Task: estimate the DFT (r2SCAN) result for the neutral Y vacancy (VY) in YRh3P [I4mm, #107] (25-atom simulation cell).
Answer: density of states within about 0.4 eV of the Fermi level 0.699 states/eV per atom

Q: What does hybrid DFT (HSE06) give for the neutral As vacancy (VAs) (site 1 of 2) in Sc5TiAs6 [C2/m, #12] (36-atom simulation cell)?
A: The density of states within about 0.4 eV of the Fermi level is 0.272 states/eV per atom.

Task: estimate the DFT-PBEsol result for Y substituting for Hf (YHf) (14-fold site) in Hf4Al3 [P6/mmm, #191] (6.25% Y doping, +3% biaxial strain in the (0001) plane).
Answer: density of states within about 0.4 eV of the Fermi level 0.529 states/eV per atom

Task: estimate the HISS result for VAu7Cu8 [I4/mmm] (middle pair).
Answer: density of states within about 0.4 eV of the Fermi level 0.234 states/eV per atom, spin polarisation near the Fermi level -4.08 % and largest spin moment on one atom 2.578 μB

Q: What does hybrid DFT (HSE06) give for Na substituting for Sn (NaSn) in Cu3Sn [P63/mmc, #194] (1 out of 6)?
A: The density of states within about 0.4 eV of the Fermi level is 0.210 states/eV per atom.

Task: estimate the mBEEF result for I substituting for Te (ITe) in CuSbTe [P213, #198] (1 out of 8).
Answer: density of states within about 0.4 eV of the Fermi level 0.523 states/eV per atom

Q: What does LAK give for Ta substituting for W (TaW) in D019 WIr3 (16.7% Ta doping)?
A: The density of states within about 0.4 eV of the Fermi level is 0.487 states/eV per atom.

Q: What does hybrid DFT (HSE06) give for a neutral Co vacancy in TiCo2B4 [Immm] (35-atom cell)?
A: The density of states within about 0.4 eV of the Fermi level is 0.243 states/eV per atom.